Crystal & Symmetry & System & Method & Result \\
\hline
TiNi₂Al₅ & I4/mmm, no. 139 & neutral helium in an interstitial position (Heᵢ), 32-atom cell & r²SCAN & density of states within about 0.4 eV of the Fermi energy 0.331 states/eV per atom \\
Tl2VF6 & Fm-3m & - & r²SCAN & density of states within about 0.4 eV of the Fermi energy 0.462 states/eV per atom; spin polarisation in the vicinity of the Fermi level 100 %; maximum local spin moment 1.020 Bohr magnetons \\
ZrNbV₄ & F4̄3m, no. 216 & tantalum substitutional on vanadium (Ta_V), 1 in 16 & rMS-RPBEl & density of states within about 0.4 eV of the Fermi energy 1.523 states/eV per atom \\
La₂Pd₃TiSn₄ & C222, no. 21 & lead substitutional on tin (Pb_Sn) (site 2 of 3), 1 in 12 & HSE & density of states within about 0.4 eV of the Fermi energy 0.384 states/eV per atom \\
cubic ReO₃ & Pm3̄m, no. 221 & sulfur substitutional on oxygen (S_O), 1 in 24 & AM05 & density of states within about 0.4 eV of the Fermi energy 0.264 states/eV per atom \\
CoAlGe & P4/nmm, no. 129 & tin substitutional on germanium (Sn_Ge), 1 in 8 & DFT-LDA & density of states within about 0.4 eV of the Fermi energy 0.545 states/eV per atom; spin polarisation in the vicinity of the Fermi level 3.24 %; total spin magnetic moment of the cell 2.831 Bohr magnetons; maximum local spin moment 0.374 Bohr magnetons \\
Ta₅Si₃N & P6₃/mcm, no. 193 & neutral missing tantalum atom (v_Ta) (17-fold site), 36-atom cell & HSE & density of states within about 0.4 eV of the Fermi energy 0.327 states/eV per atom \\
Ti3Al2 & R-3m & - & r²SCAN & density of states within about 0.4 eV of the Fermi energy 0.625 states/eV per atom; spin polarisation in the vicinity of the Fermi level -10.32 %; maximum local spin moment 0.847 Bohr magnetons \\
φ-AgIn₂ & I4/mcm, no. 140 & - & MS1 & density of states within about 0.4 eV of the Fermi energy 0.371 states/eV per atom \\
Sc₄RuCu₂Ga & R3̄m, no. 166 & - & optB88-vdW & density of states within about 0.4 eV of the Fermi energy 0.616 states/eV per atom \\
Rh₇Ni₂ & P3̄1m, no. 162 & - & HSE & density of states within about 0.4 eV of the Fermi energy 0.712 states/eV per atom; spin polarisation in the vicinity of the Fermi level 5.40 %; maximum local spin moment 1.366 Bohr magnetons \\
ScRh₂NiB & P4/mmm, no. 123 & neutral missing rhodium atom (v_Rh), 30-atom cell & r²SCAN-L & density of states within about 0.4 eV of the Fermi energy 0.261 states/eV per atom \\
VMoSb₄ & Cm, no. 8 & niobium substitutional on molybdenum (Nb_Mo), 1 in 6 & HSE & density of states within about 0.4 eV of the Fermi energy 0.298 states/eV per atom \\
PdAu₃In₂ & C2/m, no. 12 & - & BEEF-vdW & density of states within about 0.4 eV of the Fermi energy 0.303 states/eV per atom \\
HfRh₂Ga & P4/mmm, no. 123 & palladium substitutional on rhodium (Pd_Rh), 1 in 16 & HSE & density of states within about 0.4 eV of the Fermi energy 0.376 states/eV per atom \\
δ-HfN & - & - & vdW-DF-C09 & density of states within about 0.4 eV of the Fermi energy 0.278 states/eV per atom \\